Calculated properties

A neutral Al vacancy (site 2 of 3) in GaAlAs2 (P1, No. 1) (24-atom host supercell, chemical potentials taken from the elemental phases) was studied in DFT (PBE), where its energy of formation equals 3.6 eV. A neutral Pd antisite on the Ru site in RuPdSi4 (R-3m, No. 166) (24-atom host supercell, chemical potentials taken from the elemental phases) was studied in DFT (PBEsol) (remark: doubtful), where its energy of formation equals -0.2 eV. The neutral F interstitial in Ge3N4 (I-43d, No. 220) (28-atom cell, N-rich growth conditions) was studied in DFT (PBEsol), where its energy of formation equals 1.1 eV. A neutral Ga vacancy (site 4 of 4) in NaLiGa8 (C2/m, No. 12) (30-atom host supercell, chemical potentials taken from the elemental phases) was studied in MACE-MPA-0 (machine-learned potential), where its energy of formation equals 0.4 eV. Within DFT (LDA), a neutral Sb vacancy in In3Sb (Pm-3m, No. 221) (32-atom cell, Sb-rich growth conditions) is found to have an energy of formation of 0.3 eV. A neutral Sn vacancy (next to 3 S and 3 Se) in Sn2S2SeTe (P3m1, No. 156) (24-atom host supercell, chemical potentials taken from the elemental phases) was studied in PBE+D3(BJ), where its energy of formation equals 2.8 eV. Within DFT (PBE), a neutral As vacancy in ZrAs (Fm-3m, No. 225) (32-atom cell, Zr-rich growth conditions) is found to have an energy of formation of 0.4 eV. A neutral Li interstitial in Li16Nb2N8O (R-3) (27-atom cell, from the pure elements) was studied in DFT (PBE), where its energy of formation equals 2.4 eV.